DFT results

interstitial C near the interface of nitrided SiO2 on 4H-SiC(11-20), 7.3 Å into the 4H-SiC from interface 2, bonded to 1 C + 2 Si at charge +2, bonded to 1 C + 3 Si at charge -2 / HSE (remark: one site in one model; this method missed its lab check) / vertical level above valence band of 4H-SiC (charge -1 to -2) 3.27 eV / relaxation energy after the vertical transition (charge -1 to -2) 0.42 eV / vertical level above valence band of 4H-SiC (charge -2 to -1) 2.39 eV / relaxation energy after the vertical transition (charge -2 to -1) 0.47 eV / mass-weighted displacement ΔQ between the charge states (-1/-2) 1.1 amu^½ Å
diamond (carbon), vacancy-Si pair (v_C–Si_C), charge 0, spin 1, about D3d symmetry, nucleus: C with 4 C at 1.54 to 1.56 Å, 2.49 Å from the atom with the most spin, mean of 6 alike / PBEsol on HSE06 geometries / isotropic ¹³C hyperfine coupling a 2.93 MHz / axial ¹³C hyperfine coupling b (A∥ = a + 2b) 1.03 MHz / net spin on the atom (in its Voronoi cell) 0.014 electrons